Computed values

Within a mean-field microkinetic model on optB88-vdW//rev-vdW-DF2 (worse than guessing on published processes), thermal atomic layer deposition of Ni on Ni(111) using Ni(iPr-dad)2 followed by O3 and then H2 (doses: 10 Pa for 2 s then 100 Pa for 10 s then 100 Pa for 10 s, with 5 s purges, iPr-dad: 1,4-diisopropyl-1,4-diazabutadiene) (remark: this model missed its lab check; the model has no sink for the precursor's carbon, so any that stays limits growth; self-limited growth) is found to have a net GPC (Ni, 300 °C) of 1.2 atoms/nm² and a net GPC (Ni, 400 °C) of 1.2 atoms/nm².